Simulation summary

r2SCAN+rVV10 gives a surface W atom (bonded to 2 H and 10 W, and to C and Hf of the adsorbate; 0.1 Å above the adsorbate-free surface's top heavy atom) beside reacted HfCp2Cl2 (split into C10H9ClHf (on W), H (on W) and Cl (on W)) on pristine tungsten (110) substrate (surface coverage 0.88 nm⁻²) (remark: other products may be lower) a shortest bond length W-H of 2.16 Å, a longest bond length W-H of 2.17 Å, a shortest bond length W-W of 2.72 Å, a longest bond length W-W of 3.25 Å, a bond length W-C (to the adsorbate) of 2.65 Å and a bond length W-Hf (to the adsorbate) of 3.32 Å.